{"formula": "GaAl3P2As2", "sg": "R3m", "xc": "r2SCAN", "calculated widest band gap in the vicinity of the Fermi level [eV]": 1.774, "calculated energy gap between occupied and unoccupied states [eV]": 1.774}